Calculated properties

[PBEsol on HSE06 geometries] 3C-SiC, B_Si-C_Si complex, 3C polytype, charge 0, spin 1/2, about Cs symmetry, nucleus: Si with 4 C at 1.88 to 1.92 Å, 4.32 Å from the atom with the most spin: net spin on the atom (in its Voronoi cell) = 0.010 electrons